DFT results

Calculations on Bi on As's site in As2Se3 (C2/m) (on the 4i site with 3 Se neighbours at a mean 2.47 Å) with DFT-HSE06 (remark: this method missed its lab check) yield an only thermodynamically stable charge state of 0.00 e.
With DFT-HSE06, we obtain for Be on Cd's site in Mg3CdTe4 (P-43m) (an ordered alloy) an only thermodynamically stable charge state of 0.00 e.
With r²SCAN+rVV10 with HSE06 band edges, we obtain for substitutional Ba on the Ge site (Ba_{Ge}) in α-germanium selenide an only thermodynamically stable charge state of 0.00 e.
With DD-RSH-CAM, we obtain for substitutional B on the Al site (B_{Al}) in InAl3As4 (No. 215) (atomically ordered alloy) an only thermodynamically stable charge state of 0.00 e.
Calculations on substitutional Cd on the Mg site (Cd_{Mg}) in MgZn7Se8 (No. 216) (atomically ordered alloy) with r²SCAN with HSE06 band edges yield an only thermodynamically stable charge state of 0.00 e.
With DD-RSH-CAM, we obtain for substitutional N on the As site (N_{As}) in Al2SbAs (No. 115) (atomically ordered alloy) an only thermodynamically stable charge state of 0.00 e.
With DD-RSH-CAM, we obtain for substitutional Gd on the Sc site (Gd_{Sc}) in cubic scandium oxide (24d Wyckoff site with 6 oxygen neighbors, average site–O distance 2.12 Å) (remark: a further charge may be stable) an only thermodynamically stable charge state of 0.00 e.
With r²SCAN with HSE06 band edges, we obtain for substitutional B on the Ga site (B_{Ga}) in Ga3AlP4 (No. 215) (atomically ordered alloy) an only thermodynamically stable charge state of 0.00 e.
With r²SCAN with HSE06 band edges, we obtain for substitutional Sc on the Al site (Sc_{Al}) in InAl3P4 (No. 215) (atomically ordered alloy) an only thermodynamically stable charge state of 0.00 e.
Calculations on Er on Bi's site in rhombohedral Bi2Se3 (R-3m) with r²SCAN+rVV10 with HSE06 band edges (remark: this method missed its lab check) yield an only thermodynamically stable charge state of 0.00 e.
With DFT-HSE06, we obtain for Bi on Sb's site in zinc-blende GaSb (F-43m) an only thermodynamically stable charge state of 0.00 e.
With DD-RSH-CAM, we obtain for Y on Sb's site in BiSbTe3 (P2/m) (an ordered alloy) (remark: this method missed its lab check) an only thermodynamically stable charge state of 0.00 e.